crystal; symmetry; system; theory; remark; result; observed
hafnium diselenide (HfSe2); R-3m; at 1 GPa; LDA; -; volume 23.3 Å³ per atom; -
Ta3ZrW2C3; P3m1; -; HSE06; -; volume 13.7 Å³ per atom; -
chalcopyrite CuGaTe2; I-42d; -; DD-PBE0; -; calculated smallest direct gap 0.855 eV; band gap 1.24 eV (300 K, p-type)
CoCuPt8; Cmmm; -; LDA; -; "density of states within about 0.2 eV of the Fermi level 1.672 states/eV per atom; spin polarisation near the Fermi level -16.65 %; largest spin moment on one atom 1.762 μB"; -
PdCu2Sn2; P-6m2; -; rVV10; -; density of states within about 0.2 eV of the Fermi level 0.326 states/eV per atom; -
LaIrAl3; I4mm; -; N12; -; lowest optical phonon at the zone centre (negative if imaginary) 73.11 cm⁻¹; -
Hf4InGa; C2/m; on the lattice of Ti4InGa; r2SCAN; "doubtful: it relaxed to a cell whose proportions differ from the given one's by over 8%; without LO-TO splitting"; highest zone-center phonon frequency 253 cm⁻¹; -
Ta2AuAl; I4/mmm; -; SevenNet-l3i5 (machine-learned potential); -; formation energy -0.23 eV per atom; -
B3P2Sb; Imm2; at 4 GPa; r2SCAN; -; "lattice constant a 3.330 Å; lattice constant b 10.01 Å; lattice constant c 4.740 Å; density 4.544 g/cm³; mean distance to the nearest neighbour 1.983 Å; shortest distance from B to its first shell of neighbours 1.936 Å"; -
D022 VPd3; I4/mmm; -1% biaxial strain in the (001) plane; HSE06; -; calculated band gap 0.00 eV; -
YRhInAl4; P4/mmm; -; MS-B86bl; -; formation energy -0.62 eV per atom; -
Zr5Cr; P4/mmm; -; r2SCAN; without LO-TO splitting; highest zone-center phonon frequency 190 cm⁻¹; -
Tl3Ga3SeS2Te3; P1; at 3 GPa; r2SCAN+D3(BJ); without LO-TO splitting; highest zone-center phonon frequency 337 cm⁻¹; -
YAuO2; R-3m; -; r2SCAN; -; mean electron effective mass 0.42 electron masses; -
Rh3NiGa2; Cmmm; -; PBEsol; -; bulk modulus 224 GPa; -
TiTaMoRu3; P3m1; -; PBEsol; -; formation energy -0.23 eV per atom; -